Compound  Symmetry  System  Functional  Remark  Result
In₅Ga₂AsSb₆  P1, triclinic  neutral Sb vacancy defect (site 1 of 6), 28-atom supercell, elemental reference states  r²SCAN  doubtful  ΔEf 2.9 eV
HfZrMnSi₂  C2/m, monoclinic  -  WC  -  DOS near EF (about ±0.4 eV) 0.738 states/eV per atom
Cs₈SeCl₅Br₂  C2/m, monoclinic  closely spaced impurity pair  PET-OMat-S (machine-learned potential)  -  binding energy Eb of the defect pair (negative for attraction) 0.288 eV
ZnHfN₂  I4̄2d, tetragonal  substitutional S on the N site, substituted fraction x = 1/16  r²SCAN  -  unit-cell parameter a 4.763 Å; cell parameter along the c axis 9.785 Å; average bond length at the dopant site (4 nearest neighbors) 2.391 Å; volume change per atom 3.264 %